First-principles data

Calculations on cubic Hf2LiGa in Fm-3m, #225 with r²SCAN yield a volume per atom of 17.7 Å³/atom. Calculations on rhombohedral CSi13 in R3m, #160 with GGA-PBEsol yield a θ_D from the mean sound velocity of 618.1 K. With HISS+SOC, we obtain for monoclinic AgZnGaSe3 in Cm, #8 a calculated smallest valence-to-conduction band gap at the same k-point of 1.502 eV. With GGA-PBEsol, we obtain for LiGaSeS in I212121 a formation energy from the elements of -0.96 eV/atom. With HSE06, we obtain for rhombohedral Zr3N2 in R-3m, #166 (at 3 GPa) (remark: without LO-TO splitting) a highest phonon wavenumber at q = 0 (without LO–TO splitting) of 513 1/cm. With r²SCAN, we obtain for tetragonal Sc4NiIr3 in I4/mmm, #139 a formation energy from the elements of -0.99 eV/atom. With r²SCAN, we obtain for tetragonal VNi2Ag in P4/mmm, #123 a volume per atom of 12.8 Å³/atom. With rVV10, we obtain for monoclinic PdTa2S4Se2 in C2/m, #12 a volume per atom of 21.0 Å³/atom.